Computed values

AlF3, PKA on the F sublattice, α-AlF3 structure, PKA bonded to 2 Al, 176-atom cell, T = 0 K, PKA direction [-0.81 -0.19 1 0.1], 79° off the closest bond direction, path passing 0.8 Å from the F atom 3.3 Å downstream
functional: r2SCAN molecular dynamics
maximum kinetic energy of any atom other than the PKA at a recoil energy of 11.9 eV: 1.8 eV
maximum kinetic energy of any atom other than the PKA at a recoil energy of 14.3 eV: 2.9 eV
maximum kinetic energy of any atom other than the PKA at a recoil energy of 17.2 eV: 4.3 eV
maximum kinetic energy of any atom other than the PKA at a recoil energy of 20.6 eV: 6.0 eV
maximum kinetic energy of any atom other than the PKA at a recoil energy of 24.8 eV: 8.1 eV
maximum kinetic energy of any atom other than the PKA at a recoil energy of 29.7 eV: 10.3 eV

WSe2, PKA on the Se sublattice, 2H polytype, bonded to 3 W, 150-atom cell at 0 K, r2SCAN+rVV10 lattice, recoil about 3° off [0001] and 47° from a bonded neighbour, impact parameter 0.2 Å to the Se atom 3.3 Å ahead
functional: r2SCAN molecular dynamics
maximum kinetic energy of any atom other than the PKA at a recoil energy of 39.1 eV: 18.8 eV
maximum kinetic energy of any atom other than the PKA at a recoil energy of 42.8 eV: 22.7 eV

BN in F-43m, recoiling N atom, bonded to 4 B, 184-atom cell at 0 K, kicked along [0.75 0.4 1], 54° from pointing at a bonded neighbour, on a line that passes 0.9 Å from the N atom 2.4 Å ahead
functional: r2SCAN molecular dynamics
maximum kinetic energy of any atom other than the PKA at a recoil energy of 35.7 eV: 4.8 eV

ordered Si0.5Ge0.5 in F-43m, PKA on the Si sublattice, struck atom bonded to 4 Ge, 144 atoms per cell, 0 K, momentum transfer along [-1 0.15 0.55], 46° off the direction to a bonded atom, Ge lying 4.5 Å downrange at a lateral offset of 1.1 Å
functional: r2SCAN molecular dynamics
maximum kinetic energy of any atom other than the PKA at a recoil energy of 20.6 eV: 4.4 eV
maximum kinetic energy of any atom other than the PKA at a recoil energy of 24.8 eV: 7.1 eV
maximum kinetic energy of any atom other than the PKA at a recoil energy of 27.1 eV: 8.6 eV
maximum kinetic energy of any atom other than the PKA at a recoil energy of 29.7 eV: 10.4 eV
maximum kinetic energy of any atom other than the PKA at a recoil energy of 35.7 eV: 14.6 eV
maximum kinetic energy of any atom other than the PKA at a recoil energy of 42.8 eV: 19.7 eV